Ni4YCsAs4 in C2/m by DFT-PBEsol => mass per unit volume 6.280 g cm⁻³, average distance from each atom to its closest neighbor 2.463 Å, lattice constant a 10.54 Å, cell parameter along the b axis 4.022 Å, cell length c 10.09 Å, β (conventional cell) 110.8 degrees
Ba3HfZr2O9 in P4/mmm by DFT-PBE => mass per unit volume 6.770 g cm⁻³, average distance from each atom to its closest neighbor 2.278 Å, lattice constant a 4.216 Å, cell length c 12.65 Å, ⟨d⟩ from the Zr site to its 5 NNs 2.110 Å
cubic Ag2O in Pn-3m, +0.8% biaxial strain in the (001) plane by DFT-PBEsol => mass per unit volume 7.396 g cm⁻³, average distance from each atom to its closest neighbor 2.037 Å, minimum distance from O to its nearest neighbors 2.037 Å, longest O–X distance (X = first-shell neighbor) 2.037 Å, ε⊥ (normal to the (001) plane) -1.572 %; vs measured: unstrained Ag2O (Pn-3m): density = 7.143 g/cm³
AlPt in P4/mmm by DFT-PBEsol => mass per unit volume 12.81 g cm⁻³, average distance from each atom to its closest neighbor 2.663 Å, lattice constant a 3.194 Å, cell length c 2.823 Å, ⟨d⟩ from the Al site to its 10 NNs 2.695 Å; vs measured: AlPt (P213): density = 12.8 g/cm³ (X-ray)
NiPtFeMn in P4mm by DFT-PBEsol => mass per unit volume 12.05 g cm⁻³, average distance from each atom to its closest neighbor 2.527 Å, lattice constant a 2.676 Å, cell length c 7.015 Å, ⟨d⟩ from the Pt site to its 12 NNs 2.672 Å
FeSc5Sb3 in P63/mcm by DFT-PBE => mass per unit volume 5.620 g cm⁻³, average distance from each atom to its closest neighbor 2.809 Å, lattice constant a 8.628 Å, cell length c 5.920 Å
ZrSi2 in Fddd by DFT-r2SCAN => mass per unit volume 4.918 g cm⁻³, average distance from each atom to its closest neighbor 2.653 Å, lattice constant a 5.108 Å, cell parameter along the b axis 8.702 Å, cell length c 8.956 Å, shortest Zr nearest-neighbor distance 2.712 Å; vs measured: ZrSi2 (orthorhombic, Cmcm): density = 4.88 g/cm³ (theoretical density)
Al2B2N3Sb in P-6m2 by r²SCAN+rVV10 => mass per unit volume 3.519 g cm⁻³, average distance from each atom to its closest neighbor 2.145 Å, lattice constant a 3.704 Å, ⟨d⟩ from the Sb site to its 3 NNs 2.138 Å
NbSnPb2O6 in P4/mmm by DFT-PBEsol => mass per unit volume 8.857 g cm⁻³, average distance from each atom to its closest neighbor 2.182 Å, lattice constant a 4.077 Å, cell length c 8.144 Å, ⟨d⟩ from the Sn site to its 6 NNs 2.059 Å
Pt2HgS3 in P-3m1 by DFT-r2SCAN => mass per unit volume 9.755 g cm⁻³, average distance from each atom to its closest neighbor 2.440 Å, lattice constant a 7.124 Å, cell length c 5.321 Å, ⟨d⟩ from the S site to its 3 NNs 2.378 Å
PdFe2Co in P-6m2 by DFT-PBE => mass per unit volume 9.066 g cm⁻³, average distance from each atom to its closest neighbor 2.532 Å, lattice constant a 2.644 Å, cell length c 8.380 Å, ⟨d⟩ from the Pd site to its 12 NNs 2.668 Å
AuYO2 in P4mm by rev-vdW-DF2 => mass per unit volume 9.379 g cm⁻³, average distance from each atom to its closest neighbor 2.299 Å, lattice constant a 4.071 Å, cell length c 3.397 Å, ⟨d⟩ from the Y site to its 4 NNs 2.267 Å
AgCoSi2 in Pmn21 by DFT-PBE => mass per unit volume 6.098 g cm⁻³, average distance from each atom to its closest neighbor 2.348 Å, lattice constant a 2.859 Å, cell parameter along the b axis 6.497 Å, cell length c 6.538 Å, mean distance between the Si site and its first-shell neighbors 2.264 Å
Ga5N2P2As in Cm by DFT-PBE => mass per unit volume 4.951 g cm⁻³, average distance from each atom to its closest neighbor 2.124 Å, lattice constant a 19.02 Å, cell parameter along the b axis 3.659 Å, cell length c 5.141 Å, β (conventional cell) 105.6 degrees
AlRuCo2 in Fm-3m by DFT-PBEsol => mass per unit volume 8.496 g cm⁻³, average distance from each atom to its closest neighbor 2.499 Å, lattice constant a 5.772 Å, ⟨d⟩ from the Ru site to its 8 NNs 2.499 Å
CsCl-type LiAg in Pm-3m by DFT-PBE => mass per unit volume 5.962 g cm⁻³, average distance from each atom to its closest neighbor 2.749 Å, lattice constant a 3.174 Å, ⟨d⟩ from the Li site to its 8 NNs 2.749 Å; vs measured: density = 5.99 g/cm³ (CsCl type), a = 3.174 Å (cubic)
CuAu-ordered GaAlAs2 by DFT-PBE => mass per unit volume 4.325 g cm⁻³, average distance from each atom to its closest neighbor 2.484 Å, lattice constant a 4.062 Å, cell length c 5.736 Å, ⟨d⟩ from the As site to its 4 NNs 2.486 Å
Ag (metallic silver), -1% uniaxial strain along [001] by DFT-PBE => mass per unit volume 10.08 g cm⁻³, average distance from each atom to its closest neighbor 2.922 Å, minimum distance from Ag to its nearest neighbors 2.922 Å, longest Ag–X distance (X = first-shell neighbor) 2.943 Å, mean transverse normal strain 0.434 %; vs measured: unstrained Ag (Fm-3m): density = 10.5 g/cm³ (bulk)
GaScSi2O7 in C2 by DFT-PBE => mass per unit volume 3.808 g cm⁻³, average distance from each atom to its closest neighbor 1.714 Å, lattice constant a 6.415 Å, cell parameter along the b axis 8.395 Å, cell length c 4.691 Å, β (conventional cell) 102.4 degrees
ScAlSi2O7 in C2 by DFT-PBE => mass per unit volume 3.377 g cm⁻³, average distance from each atom to its closest neighbor 1.705 Å, lattice constant a 6.342 Å, cell parameter along the b axis 8.223 Å, cell length c 4.633 Å, β (conventional cell) 102.3 degrees
CoPtFe in P3m1 by DFT-PBE => mass per unit volume 13.02 g cm⁻³, average distance from each atom to its closest neighbor 2.509 Å, lattice constant a 2.703 Å, cell length c 6.246 Å, ⟨d⟩ from the Co site to its 12 NNs 2.634 Å
Cu2ClI in R-3m by DFT (LDA) => mass per unit volume 6.590 g cm⁻³, average distance from each atom to its closest neighbor 2.595 Å, lattice constant a 3.781 Å, cell length c 17.67 Å, ⟨d⟩ from the Cu site to its 6 NNs 2.636 Å
HgMg2SSe2 in Imm2 by DFT-PBE => mass per unit volume 4.535 g cm⁻³, average distance from each atom to its closest neighbor 2.558 Å, lattice constant a 4.247 Å, cell parameter along the b axis 4.259 Å, cell length c 17.78 Å, ⟨d⟩ from the Mg site to its 4 NNs 2.565 Å
bcc titanium by DFT-PBE => mass per unit volume 4.607 g cm⁻³, average distance from each atom to its closest neighbor 2.819 Å, lattice constant a 3.256 Å, shortest Ti nearest-neighbor distance 2.819 Å; vs measured: density = 4.32 g/cm³ (β, bcc, high-temperature phase, actual measurement temperature unclear), a = 3.32 Å (bcc)